formula, space group, case, functional, result
NaCl-type InSb, -, at p = 1 GPa, rSCAN, mean density of states in a window of roughly ±0.2 eV centred on EF 0.595 states/eV per atom; average Fermi velocity 9.930 10⁵ m/s
Ag₃Au₄Pd, I4/mmm, "+2.4% (001) biaxial strain, out-of-plane dimension fixed", v2-sregTM, mean density of states in a window of roughly ±0.2 eV centred on EF 0.309 states/eV per atom